trigonal Ga1 Ge1 S3 in P-31m
functional: r2SCAN+rVV10
net spin moment: 0.00 Bohr magnetons per atom

cubic F24 In7 Li1 Si4 in P-43m
functional: PBE0
net spin moment: 0.00 Bohr magnetons per atom

trigonal H8 Mg5 O9 in P-3m1
functional: r2SCAN+rVV10
net spin moment: 0.00 Bohr magnetons per atom

monoclinic O15 Rb2 Si6 Ti1 in Cc
functional: r2SCAN meta-GGA
net spin moment: 0.00 Bohr magnetons per atom

tetragonal Bi1 O8 Pr2 V1 in I-4m2
functional: r2SCAN meta-GGA
remark: 4f moments left out
net spin moment: 0.00 Bohr magnetons per atom

orthorhombic Ir2 Mg1 Nd2 in Immm
functional: r2SCAN meta-GGA
remark: 4f moments left out
net spin moment: 0.00 Bohr magnetons per atom

rhombohedral Cu3 Ga2 Mn3 in R3m
functional: r2SCAN meta-GGA
net spin moment: 0.50 Bohr magnetons per atom

rhombohedral As1 N3 Th3 in R3m
functional: r2SCAN meta-GGA
net spin moment: 0.00 Bohr magnetons per atom

L21 Ni₂ZrAl
functional: r2SCAN meta-GGA
net spin moment: 0.00 Bohr magnetons per atom

Ni2Te in P4/nmm
functional: r2SCAN+rVV10
net spin moment: 0.00 Bohr magnetons per atom

Ho2Ni3Ga5 in Cmc21
functional: r2SCAN meta-GGA
remark: 4f moments left out
net spin moment: 0.00 Bohr magnetons per atom

tetragonal Al8 Ge1 in I4/mmm
functional: r2SCAN meta-GGA
net spin moment: 0.00 Bohr magnetons per atom